Computed values

According to r2SCAN+rVV10, C6H8CuIN2 [#14] has an electrons per atom (filled shells, N 2p) of 3.5, a band centre from the valence band top (filled shells, N 2p) of -6.31 eV, an electrons per atom (filled shells, H 1s) of 0.6, a band centre from the valence band top (filled shells, H 1s) of -7.18 eV, an electrons per atom (filled shells, Cu 3d) of 9.8 and a band centre from the valence band top (filled shells, Cu 3d) of -1.01 eV.
At the r²SCAN level, CuCd2InS4 [#121] shows a hole mass (in the ab plane) of 1.3 m_e and a hole mass (along c) of 1.2 m_e.